Calculations on an O atom (bonded to 3 Hf at 2.01 to 2.12 Å; 2.9 Å from the defect's centre; 3.4 Å into the monoclinic HfO2(001) from the electrode's outer plane) at N on O's site (1.7 Å into the monoclinic HfO2(001) from the electrode's outer plane) in a stack of monoclinic-phase HfO2(001) capacitor with Ti3AlC(001) electrodes with PBEsol ΔSCF on r²SCAN geometries (remark: atoms' shifts narrowly missed their lab check; one small model of the interface; atoms move off their sites; the stack's own moments are left out; the oxide's binding energies are probably too high) yield a core-level O 1s binding energy (from the Fermi level, calibrated to one measured line) of 531.24 eV. With HSE06 ΔSCF on r²SCAN+rVV10 geometries, we obtain for a surface O atom (bonded to 2 Ta, and to Al of the adsorbate; 2.5 Å below the adsorbate-free surface's top heavy atom) beside the adsorbed product of the step O-H* + O-AlMe2* → (O)2AlMe* + CH4 (earlier: AlMe3 monomer binds at O-H and loses Me as CH4) on non-crystalline Ta2O5 carrying 4.7 OH per nm² of surface (adsorbed at an areal density of 0.79/nm²) (remark: its lab check passed, but had no case like this; one small patch, and a learned potential made the glass; the surface is metastable, as it has a lower form; the product may have lower forms) a core-level O 1s binding energy (from the vacuum level of the adsorbate-free surface, calibrated to one measured line) of 536.07 eV and a core-level O 1s binding-energy shift (relative to the substrate's own line) of 0.75 eV. With PBEsol ΔSCF on r²SCAN+rVV10 geometries, we obtain for a surface O atom (bonded to H and 3 Zn; level with the adsorbate-free surface's top heavy atom) beside reacted HBr (split into Br (on Zn) and H (on O)) on clean wurtzite ZnO(10-10) (adsorbed at an areal density of 0.75/nm²) (remark: its lab check passed, but had no case like this; other products may be lower) a core-level O 1s binding energy (from the vacuum level of the adsorbate-free surface, calibrated to one measured line) of 537.55 eV and a core-level O 1s binding-energy shift (relative to the substrate's own line) of 1.93 eV. With r²SCAN ΔSCF on r²SCAN+rVV10 geometries, we obtain for an O atom (in C7H9O3Ru; bonded to O and C; one of 2 alike) of the adsorbed product of the step O-Ru(EtCp)* + O3 → O-Ru(EtCpO3)* (earlier: Ru(EtCp)(dmpd) binds at O-H and loses dmpd as Hdmpd; dmpd = 2,4-dimethylpentadienyl) on low-cristobalite SiO2 (101) facet terminated by single silanols at 4.9/nm² (adsorbed at an areal density of 0.61/nm²) (remark: its lab check passed, but had no case like this; the product may have lower forms; less sure, as electrons probably drifted into a level that the hole pulls down) a core-level O 1s binding energy (from the vacuum level of the adsorbate-free surface, calibrated to one measured line) of 539.06 eV, a core-level O 1s binding-energy shift (relative to the substrate's own line) of 1.08 eV and a final-state (screening) part of the O 1s shift (relative to the substrate's own line) of -0.61 eV. Calculations on an O atom (in O2Ru; bonded to Ru) of reacted RuO4 (split into ClO2Ru (with Cl from the slab, on Si) and 2 × O (on Si)) on Si(111) surface with each outermost Si atom capped by one Cl atom (adsorbed at an areal density of 0.87/nm²) with PBEsol ΔSCF on r²SCAN+rVV10 geometries (remark: its lab check passed, but had no case like this; other products may be lower; less sure, as electrons probably drifted into a level that the hole pulls down) yield a core-level O 1s binding energy (from the vacuum level of the adsorbate-free surface, calibrated to one measured line) of 537.10 eV. With PBEsol ΔSCF on r²SCAN+rVV10 geometries, we obtain for a surface O atom (bonded to 3 W, and to Hf of the adsorbate; 0.1 Å above the adsorbate-free surface's top heavy atom; one of 2 alike) beside the adsorbed product of the step Hf(NMe2)4 → Hf(NMe2)3* + NMe2* on 0.5 ML O(3-fold hollow)/W(110)-(2×1) (adsorbed at an areal density of 0.88/nm²) (remark: its lab check passed, but had no case like this; the product may have lower forms) a core-level O 1s binding energy (from the Fermi level, calibrated to one measured line) of 531.35 eV. With PBEsol ΔSCF on r²SCAN geometries, we obtain for an O atom (bonded to 3 Hf at 1.99 to 2.19 Å; 2.2 Å from the defect's centre; 3.6 Å into the amorphous HfO2 from the electrode's outer plane) at interstitial F (1.7 Å into the amorphous HfO2 from the electrode's outer plane) in a stack of amorphous HfO2 capacitor with TiN(001) electrodes (remark: atoms' shifts narrowly missed their lab check; one small model of the interface; the stack has a lower, rebuilt form; includes a wider rearrangement of the stack; atoms move off their sites; the oxide's binding energies are probably too high) a core-level O 1s binding energy (from the Fermi level, calibrated to one measured line) of 530.94 eV. With r²SCAN ΔSCF on r²SCAN+rVV10 geometries, we obtain for a surface O atom (bonded to 2 Ti, and to Si of the adsorbate; 0.7 Å below the adsorbate-free surface's top heavy atom) beside intact adsorbed SiHCl3 on hydroxyl-covered anatase TiO2(001) with a terminal OH density of 4.7 × 10¹⁴ cm⁻² (adsorbed at an areal density of 0.78/nm²) (remark: its lab check passed, but had no case like this; the real surface's full reconstruction is left out) a core-level O 1s binding energy (from the vacuum level of the adsorbate-free surface, calibrated to one measured line) of 536.84 eV, a core-level O 1s binding-energy shift (relative to the substrate's own line) of 1.18 eV, an initial-state part of the O 1s shift (relative to the substrate's own line) of 0.37 eV and a final-state (screening) part of the O 1s shift (relative to the substrate's own line) of 0.81 eV. Calculations on a surface O atom (bonded to 3 Hf, and to Ta of the adsorbate; 1.3 Å below the adsorbate-free surface's top heavy atom) beside the adsorbed product of the step O-Ta(NtBu)(NEt2)2* + H2O → O-Ta(NtBu)(NEt2)(OH)* + HNEt2 (earlier: Ta(NtBu)(NEt2)3 binds at O-H and loses NEt2 as HNEt2) on hydroxylated monoclinic HfO2(-111), with 2.3 terminal OH and 2.3 bridging OH per nm² (coverage 0.76 per nm²) with PBEsol ΔSCF on r²SCAN+rVV10 geometries (remark: its lab check passed, but had no case like this; the product may have lower forms) yield a core-level O 1s binding energy (from the vacuum level of the adsorbate-free surface, calibrated to one measured line) of 535.60 eV and a core-level O 1s binding-energy shift (relative to the substrate's own line) of 0.25 eV. Calculations on an O atom (bonded to 2 Si at 1.61 to 1.65 Å with an angle of 144°; 2.7 Å from the defect's centre; 4.7 Å into the amorphous SiO2 from the electrode's outer plane) at N on O's site (2.1 Å into the amorphous SiO2 from the electrode's outer plane) in a stack of HfO2/SiO2 (both amorphous) between (001)-oriented TiN electrodes with O added at an areal density of 1.7 nm⁻² with r²SCAN ΔSCF (remark: atoms' shifts narrowly missed their lab check; one small model of the interface; the stack has a lower, rebuilt form; the oxide's binding energies are probably too high) yield a core-level O 1s binding energy (from the Fermi level, calibrated to one measured line) of 532.13 eV. With HSE06 ΔSCF on r²SCAN+rVV10 geometries, we obtain for an O atom (bonded to C and Si; one of 2 alike) of intact adsorbed Si(OEt)4 on bare β-Si3N4(0001) (coverage 0.67 per nm²) (remark: its lab check passed, but had no case like this; the surface is metastable, as it has a lower form; partly dissociated, with a bond stretched by over 18%) a core-level O 1s binding energy (from the vacuum level of the adsorbate-free surface, calibrated to one measured line) of 537.77 eV. With PBEsol ΔSCF on r²SCAN+rVV10 geometries, we obtain for an O atom (bonded to H and C, and to Zr of the surface; donating an H bond to O) of intact adsorbed EtCOOH on bare monoclinic ZrO2(-111) (coverage 0.75 per nm²) (remark: its lab check passed, but had no case like this; at best metastable, as a reacted form is lower; a bond of the surface opens) a core-level O 1s binding energy (from the vacuum level of the adsorbate-free surface, calibrated to one measured line) of 537.62 eV and a core-level O 1s binding-energy shift (relative to the substrate's own line) of 2.28 eV. Calculations on a surface O atom (bonded to H and 2 Al, and to Al of the adsorbate; 0.1 Å above the adsorbate-free surface's top heavy atom) beside the adsorbed product of the step O-H* + O-AlBr2* → (O)2AlBr* + HBr (earlier: AlBr3 monomer binds at O-H and loses Br as HBr) on hydroxylated α-Al2O3(0001), with 15.3 bridging OH per nm² (coverage 0.73 per nm²) with HSE06 ΔSCF on r²SCAN+rVV10 geometries (remark: its lab check passed, but had no case like this; the product may have lower forms) yield a core-level O 1s binding energy (from the vacuum level of the adsorbate-free surface, calibrated to one measured line) of 536.98 eV and a core-level O 1s binding-energy shift (relative to the substrate's own line) of 2.83 eV. With HSE06 ΔSCF on r²SCAN+rVV10 geometries, we obtain for an O atom (in C2H5O; bonded to C, and to Ga of the surface; accepting an H bond from O) of the adsorbed product of the step OH* + EtOH → OEt* + H2O on hydroxyl-covered β-Ga2O3(010) slab with 5.8 terminal and 5.8 bridging OH per nm² of surface (adsorbed at an areal density of 0.73/nm²) (remark: its lab check passed, but had no case like this; the product may have lower forms) a core-level O 1s binding energy (from the vacuum level of the adsorbate-free surface, calibrated to one measured line) of 536.05 eV and a core-level O 1s binding-energy shift (relative to the substrate's own line) of 0.29 eV. With r²SCAN ΔSCF on r²SCAN+rVV10 geometries, we obtain for a surface O atom (bonded to 3 In; accepting an H bond from N; 0.5 Å below the adsorbate-free surface's top heavy atom) beside reacted Hf(NMe2)4 (turned into C8H25HfN4 (with H from the slab, on In and O)) on hydroxylated cubic bixbyite In2O3(111) (3.4 bridging OH/nm²) (adsorbed at an areal density of 0.56/nm²) (remark: its lab check passed, but had no case like this; other products may be lower) a core-level O 1s binding energy (from the vacuum level of the adsorbate-free surface, calibrated to one measured line) of 533.55 eV, a core-level O 1s binding-energy shift (relative to the substrate's own line) of -0.32 eV, an initial-state part of the O 1s shift (relative to the substrate's own line) of -0.37 eV and a final-state (screening) part of the O 1s shift (relative to the substrate's own line) of 0.05 eV. Calculations on an O atom (bonded to 1 B at 1.37 Å and 1 Al at 1.77 Å with an angle of 119°; bonded to the added B; 2.5 Å into the amorphous Al2O3 from the electrode's outer plane) at interstitial B (1.2 Å outside the electrode's outer plane) in a stack of a-Al2O3 between two Mo(110) contacts (6.2 extra O/nm²) with LAK ΔSCF on r²SCAN geometries (remark: atoms' shifts narrowly missed their lab check; one small model of the interface; the stack has a lower, rebuilt form; includes a wider rearrangement of the stack; atoms move off their sites; the oxide's binding energies are probably too high) yield a core-level O 1s binding energy (from the Fermi level, calibrated to one measured line) of 531.31 eV. Calculations on an O atom (in C4H10AlO; bonded to C and Al, and to Pt of the surface) of the adsorbed product of the step AlMe2(OiPr) → AlMe(OiPr)* + Me* on bare (111)-oriented platinum surface (adsorbed at an areal density of 0.94/nm²) with PBEsol ΔSCF on r²SCAN+rVV10 geometries (remark: its lab check passed, but had no case like this; the program warned about the relaxation's electronic state; the product may have lower forms) yield a core-level O 1s binding energy (from the Fermi level, calibrated to one measured line) of 530.69 eV. With PBEsol ΔSCF on r²SCAN+rVV10 geometries, we obtain for an O atom (bonded to H and C) of intact adsorbed HCOOH on clean, dimerized Si0.5Ge0.5(100) with p(2x2) dimer buckling (adsorbed at an areal density of 0.82/nm²) (remark: one random arrangement of the alloy; less sure, as electrons probably drifted into a level that the hole pulls down) a core-level O 1s binding energy (from the vacuum level of the adsorbate-free surface, calibrated to one measured line) of 538.75 eV. With PBEsol ΔSCF on r²SCAN+rVV10 geometries, we obtain for a surface O atom (bonded to Al, and to Hf of the adsorbate; level with the adsorbate-free surface's top heavy atom) beside reacted Hf(NMe2)4 (split into C6H18HfN3 (on O) and C2H7N (with H from the slab, with no bond to the surface)) on AlN(10-10) surface with every topmost Al capped by one OH and every topmost N by one H (adsorbed at an areal density of 1.08/nm²) (remark: its lab check passed, but had no case like this; the surface is metastable, as it has a lower form; other products may be lower) a core-level O 1s binding energy (from the vacuum level of the adsorbate-free surface, calibrated to one measured line) of 534.13 eV. With PBEsol ΔSCF on r²SCAN+rVV10 geometries, we obtain for a surface O atom (bonded to H, and to Zr of the adsorbate; donating an H bond to Cl; level with the adsorbate-free surface's top heavy atom) beside reacted ZrCl4 (split into Cl3HOZr (with OH from the slab, on O) and Cl (on Ge)) on Ge(100)-(2×1), with one OH and one H on each dimer, and every OH on the same side of the row (coverage 0.78 per nm²) (remark: its lab check passed, but had no case like this; other products may be lower) a core-level O 1s binding energy (from the vacuum level of the adsorbate-free surface, calibrated to one measured line) of 535.97 eV. Calculations on an O atom (bonded to H and C, and to 2 La of the surface) of intact adsorbed HCOOH on pristine hexagonal La2O3(0001) (adsorbed at an areal density of 0.83/nm²) with PBEsol ΔSCF on r²SCAN+rVV10 geometries (remark: its lab check passed, but had no case like this; at best metastable, as a reacted form is lower; a bond of the surface opens; a little less sure, as it converged slowly) yield a core-level O 1s binding energy (from the vacuum level of the adsorbate-free surface, calibrated to one measured line) of 537.03 eV. Calculations on an O atom (in C4CoO4; bonded to C; O-C 1.16 Å; one of 6 alike) of reacted Co2(CO)8 (split into 2 × C4CoO4 (on Cu)) on bare (111)-oriented copper surface (adsorbed at an areal density of 1.14/nm²) with PBEsol ΔSCF on r²SCAN+rVV10 geometries (remark: its lab check passed, but had no case like this; other products may be lower) yield a core-level O 1s binding energy (from the Fermi level, calibrated to one measured line) of 531.90 eV.